DFT results

CuGa2AsTe2 (I-4m2, #119) by DFT-LDA => volume 25 Å³ per atom